Simulation summary

Crystal, Space group, Case, Theory, Remark, Strain along the (0001) plane normal [%]
Ga3Al2As4Sb, "R3m, No. 160", ε_biax = +1.6% in the (0001) plane, PBEsol, -, -0.783
CoCu2Al2 intermetallic, "R3m, No. 160", ε_biax = +2% in the (0001) plane, PBE, -, -1.264
2H-WSSe, P63mc, +1% biaxial strain in the (0001) plane, r2SCAN+D3(BJ), -, -0.371
hafnium zirconium titanium nitride (HfZrTiN3), "P-6m2, No. 187", ε_biax = -1% in the (0001) plane, PBE, -, 0.409
indium sulfide, "R-3m, No. 166", ε_biax = +0.75% in the (0001) plane, PBE+D3(BJ), -, -0.666
lanthanum aluminum carbide (LaAl3C3), "P63/mmc, No. 194", ε_biax = -1.2% in the (0001) plane, PBEsol, -, 0.530
ordered SnS1.5Se0.5, "P3m1, No. 156", ε_biax = -1% in the (0001) plane, PBE+D3(BJ), -, 0.876
silica, "P6422, No. 181", ε_biax = +4.5% in the (0001) plane, PBE, -, -5.588
bismuth ruthenium iron oxide (BiRuFe2O6), "R3, No. 146", ε_biax = +1% in the (0001) plane, PBEsol, doubtful, -1.496
SnPtS3Se, P3m1, -0.8% biaxial strain in the (0001) plane, PBE+D3(BJ), -, 0.840
hafnium molybdenum nitride (Hf2MoN3), "P-3m1, No. 164", ε_biax = -1.2% in the (0001) plane, r²SCAN, -, 1.532
iron cobalt lead silicide (Fe2Co4PbSi), "R-3m, No. 166", ε_biax = -1% in the (0001) plane, PBE, -, 1.395
layered LiNiO2, R-3m, +1.6% biaxial strain in the (0001) plane, PBEsol, -, -1.123
ZrVTa2Ti2C6, "P3m1, No. 156", ε_biax = -1% in the (0001) plane, PBEsol, -, 0.655
Fe2Co, R32, -1.5% biaxial strain in the (0001) plane, PBEsol, -, 0.806
sodium indium sulfide (NaInS2), "R-3m, No. 166", ε_biax = +1.2% in the (0001) plane, PBE, -, -0.774
ordered KCl0.5Br0.5, "R-3m, No. 166", ε_biax = +2.25% in the (0001) plane, PBEsol, -, -2.521
MoP, P-6m2, +1.2% biaxial strain in the (0001) plane, PBE, -, -0.710
ordered W0.5Mo0.5N, "P-6m2, No. 187", ε_biax = +1% in the (0001) plane, PBE, -, -0.682
Ti3Co3Ge2Si, "P-6, No. 174", ε_biax = -2% in the (0001) plane, PBEsol, -, 2.009
scandium indium gallium oxide (ScInGa2O6), "R3, No. 146", ε_biax = +0.8% in the (0001) plane, PBEsol, -, -0.714
Mo2S2SeTe, "P3m1, No. 156", ε_biax = -1.5% in the (0001) plane, PBE+D3(BJ), -, 0.583
Te3MoO12, "R-3, No. 148", ε_biax = -0.5% in the (0001) plane, PBE, -, 0.363
CdB2ZrO6, R-3, +2% biaxial strain in the (0001) plane, PBE, -, -2.260
Ge2Sb4Se3Te5, "R3m, No. 160", ε_biax = +0.75% in the (0001) plane, rev-vdW-DF2, -, -0.825
1T-chromium diselenide, -, ε_biax = -1.5% in the (0001) plane, rev-vdW-DF2, -, 1.610
tin bismuth telluride (SnBi4Te7), "P-3m1, No. 164", ε_biax = -0.75% in the (0001) plane, rev-vdW-DF2, -, 0.815
tantalum arsenide, "P-6m2, No. 187", ε_biax = +1.5% in the (0001) plane, PBE, -, -1.167
Sc2CO, "R-3m, No. 166", ε_biax = +0.8% in the (0001) plane, r²SCAN, -, -0.357
Nb4S5Se3, P3m1, +2% biaxial strain in the (0001) plane, r2SCAN+D3(BJ), -, -0.784
manganese tin chloride (MnSnCl6), "R3, No. 146", ε_biax = +1% in the (0001) plane, rev-vdW-DF2, -, -0.413
ordered Mg0.25Zn0.75S, "P3m1, No. 156", ε_biax = +1.5% in the (0001) plane, PBEsol, -, -0.996